DFT results

compound, system, theory, remark, result
"thermal ALD of Mo on Mo(111) from MoCl4, then N2H4", "doses: 10 Pa for 2 s then 100 Pa for 10 s, with 5 s purges", a mean-field microkinetic model on RPBE//rev-vdW-DF2 (worse than guessing on published processes), "this model missed its lab check; saturation is unsure, as dense layers rebuild the surface; etching; that may be false, as this functional puts deposition too far uphill; etching may be this functional's error", net growth per cycle (GPC) of Mo at 400 °C -1.4 atoms/nm²
gaseous ZrCl4(NCMe), name: (acetonitrile)tetrachlorozirconium, PBE0-D3(BJ)//ωB97X-D3(BJ), not checked against measurements, IP_vert 10.33 eV; adiabatic ionisation energy 9.44 eV; vertical first electron affinity 0.77 eV; adiabatic electron affinity (AEA) with the anion as a loose complex of fragments 1.31 eV; vertical detachment energy of the anion (weakly bound fragments) 2.59 eV